Calculated properties

am-InGaZnO4, Ga atom (neighbours O at 1.86, 1.86, 1.89 and 2.19 Å; H at 1.74 Å; nearest metal Zn at 3.03 Å; 1.74 Å from the defect) at an O vacancy holding one H (charge 0; as H on metal; the missing O was bonded to 2 In and 1 Zn; nearest metals In at 2.0 Å, In at 2.0 Å, Zn at 2.2 Å, Ga at 2.9 Å and Ga at 3.0 Å) by r²SCAN (remark: a learned potential made the glass; it may ionize in a larger cell; this form is never the stable one in HSE06) -> spin-up minus spin-down s-electron count in the atomic PAW sphere 0.004 electrons, l = 1 projected spin population in the atom's PAW augmentation sphere 0.010 electrons, nd↑ − nd↓ in the atom's PAW sphere 0.004 electrons
amorphous In-Ga oxide (In:Ga = 1:2), In atom (neighbours O at 2.13, 2.13, 2.14, 2.20, 2.21 and 2.31 Å; nearest metal Ga at 3.00 Å; 5.85 Å from the defect) at an O vacancy holding one H (charge 0; as H on metal; the missing O was bonded to 1 In and 2 Ga; nearest metals Ga at 1.8 Å, Ga at 1.9 Å, In at 2.5 Å, In at 3.3 Å and Ga at 3.4 Å) by HSE06 on r2SCAN geometries (remark: a learned potential made the glass; this form is never the stable one in HSE06) -> spin-up minus spin-down s-electron count in the atomic PAW sphere 0.002 electrons, l = 1 projected spin population in the atom's PAW augmentation sphere 0.002 electrons, nd↑ − nd↓ in the atom's PAW sphere 0.001 electrons